ordered GaBiSe₀.₅S₀.₅ (space group Cm), 1:1 superlattice by rev-vdW-DF2 → average volume per atom 27.8 Å³ per atom
A15 Mo3Sn (space group Pm-3n) by PET-MAD-S 1.6 (machine-learned potential) → average volume per atom 16.5 Å³ per atom
NiAl2 (space group Fm-3m) by LDA → average volume per atom 14.5 Å³ per atom
MnSe (space group P63/mmc) by PBEsol+DMFT (remark: not the ground state) → max. long-lived d moment (PM state) 4.668 μB, instantaneous d-shell moment (maximum over sites) 4.701 μB
MgCoPtSi₂ (space group C2/m), 1:1 superlattice by PET-OMat-S (machine-learned potential) → frequency of the highest optical mode at Γ in the computed cell 392.7 cm^-1
CoIrAl₂ (space group P4/mmm), 1:1 superlattice by AM05 → spin polarisation in the vicinity of the Fermi level 5.76 %, largest local magnetic moment (spin contribution) 0.176 μB
anti-ThCr2Si2-type Gd₂BiO₂ by PBEsol → ΔEf -2.73 eV/atom
Mn₂C (space group I4/mcm) by MS-PBEl → spin polarisation in the vicinity of the Fermi level 19.56 %, largest local magnetic moment (spin contribution) 1.128 μB
Fe3AlGe2 (space group P4/mmm) by PET-OMat-S (machine-learned potential) → GH 77.64 GPa, Young's modulus E in the Hill approximation 203.2 GPa, elastic tensor component C11 304.7 GPa, elastic tensor component C12 114.2 GPa, elastic tensor component C13 111.5 GPa, elastic tensor component C33 307.7 GPa
PbSn₂S₂Se (space group Cmc2₁) by mBJ → reciprocal of the direction-averaged inverse hole effective mass 0.363 m_e
SrAgBiS₃ (space group P2₁/m) by LDA (remark: doubtful: it includes the strain energy of another functional's geometry) → ΔEf -1.02 eV/atom
Fe₆RuIr (space group P3̄m1), 2:2 superlattice by PBEsol → ΔEf -0.04 eV/atom
Zn2SiGeP2Sb2 (space group P1), 1 + 1 superlattice by MACE-MPA-0 (machine-learned potential) → GH 27.97 GPa, Young's modulus E in the Hill approximation 73.18 GPa, frequency of the highest optical mode at Γ in the computed cell 399.2 cm^-1, Voigt-Reuss-Hill Poisson ratio ν_VRH 0.308, polycrystalline longitudinal sound velocity 4.644 km/s, polycrystalline shear wave velocity 2.446 km/s
TaFeNi₂ (space group P4/mmm) by OFR2 → net spin moment 0.22 μB/atom
NaSrSb (space group F4̄3m) by TASK (remark: doubtful) → reciprocal of the direction-averaged inverse hole effective mass 3.461 m_e
ordered W₀.₅Mo₀.₅Ru (space group P4/mmm) by PBEsol → ΔEf 0.06 eV/atom
MnCoN₂ (space group P4̄m2), 1:1 superlattice by rSCAN → average volume per atom 9.4 Å³ per atom
CaIrPtSiGe (space group Pmm2), 1:1 superlattice by HSE12s → average volume per atom 17.5 Å³ per atom
Ir₄GaSn₂Pb (space group P6̄m2), 1:1 superlattice by LDA (VWN) → computed E_gap 0.00 eV
MnSeTe, freestanding sheet, two monolayers in the same orientation, selenium above tellurium by mTASK → D(E) averaged from about 0.2 eV below to about 0.2 eV above EF 0.383 states/eV per atom, spin polarisation in the vicinity of the Fermi level 71.45 %, largest local magnetic moment (spin contribution) 3.950 μB
AuAlZn (space group P4/nmm), 3:3 superlattice by PBEsol → ΔEf -0.28 eV/atom
Pd2Pt2NiCu3 (space group P4/mmm), 2 + 2 superlattice by SevenNet-0 (machine-learned potential) → GH 52.77 GPa, Young's modulus E in the Hill approximation 144.9 GPa, elastic tensor component C11 231.9 GPa, elastic tensor component C12 170.4 GPa, elastic tensor component C13 168.5 GPa, elastic tensor component C33 231.3 GPa
AgAu (space group P4/nmm), 4:4 superlattice by PBEsol+D3 → average volume per atom 16.7 Å³ per atom
YLuTa₂S₈ (space group P2/m), 1:1 superlattice by r2SCAN+D3(BJ) → ΔEf -1.63 eV/atom